DFT results

| compound | space group | case | functional | remark | result |
|---|---|---|---|---|---|
| Ga5AlP6 | Pm | -1.5% biaxial strain in the (001) plane | DFT-PBEsol | - | lattice parameter along the a axis 6.563 Å; cell length b 3.792 Å; c 9.494 Å; volumetric mass density 3.946 g cm⁻³; mean nearest-neighbour distance 2.334 Å; shortest bond length from P to its first coordination sphere 2.332 Å |
| orthorhombic Rb2Se3 | Cmc21 | - | DFT-PBEsol | - | largest Rb–ligand distance in the first coordination shell 3.935 Å |
| monoclinic InAlSc4N6 | Pm | - | DFT-PBEsol | doubtful | ⟨ε∞⟩ 9.213 |
| tetragonal YGe2NbO8 | I-4 | +2% [100] uniaxial strain | SevenNet-l3i5 (machine-learned potential) | - | cell volume per atom 11.1 Å³ per atom |
| Ge3Si5 | Amm2 | - | DFT-PBEsol | doubtful: the gap is so narrow that the bands may be inverted | effective mass of electrons 0.34 m_0 |
| Sr2ScMnO5F | Pmmm | - | HSEsol | not the ground state | largest single-site spin moment (m_max) 2.580 μB |
| ilmenite NaSbO3 | R-3 | +0.5% biaxial strain in the (0001) plane | DFT-PBEsol | - | total (electronic + ionic) dielectric constant 7.9 |
| monoclinic Sn2Ge2SSe3 | Pm | - | rev-vdW-DF2 | - | formation enthalpy -0.37 eV per atom |
| AgCu2Sn | Pmm2 | -2.25% uniaxial strain along [001] | DFT-PBEsol | - | density of states N(E) averaged over approximately EF ± 0.2 eV 0.272 states/eV per atom; strain energy per atom 1.884 meV per atom; longitudinal stress in uniaxial tension (+) or compression (−) -1.780 GPa |
| trigonal LuLaO2S | P3m1 | (0001) plane strained biaxially by -1.5% | DFT-PBE | - | lattice parameter along the a axis 3.905 Å; volumetric mass density 5.782 g cm⁻³; mean nearest-neighbour distance 2.231 Å; largest O–ligand distance in the first coordination shell 2.335 Å; ε⊥ (normal to the (0001) plane) 1.999 % |
| rhombohedral SbAlP2 | R3m | - | MACE-MPA-0 (machine-learned potential) | - | formation enthalpy -0.12 eV per atom |
| B2NP | Cm | +1.5% biaxial strain in the (001) plane | GLLB-SC | - | computed smallest direct gap 1.657 eV |